Simulation summary

When Ca2GeB2O7 (#113) is calculated with DFT-r2SCAN, the B–O nearest-neighbor distance is 1.38 Å, the Ge–O nearest-neighbor distance is 1.75 Å and the Ca–O nearest-neighbor distance is 2.34 Å.
When Cs2Sr2C3O9 (#199) is calculated with DFT-r2SCAN, the C–O nearest-neighbor distance is 1.29 Å, the Sr–O nearest-neighbor distance is 2.57 Å and the Cs–O nearest-neighbor distance is 3.02 Å.
When Cu2BaGeSeS3 (#1) is calculated with DFT-r2SCAN, the Cu–S nearest-neighbor distance is 2.17 Å, the Ge–S nearest-neighbor distance is 2.23 Å, the Cu–Se nearest-neighbor distance is 2.30 Å and the Ba–S nearest-neighbor distance is 3.28 Å.
We ran r2SCAN+U on gallium chromium fluoride (GaCrF6) (#148) and found that its Ga–F nearest-neighbor distance is 1.89 Å and its Cr–F nearest-neighbor distance is 1.91 Å.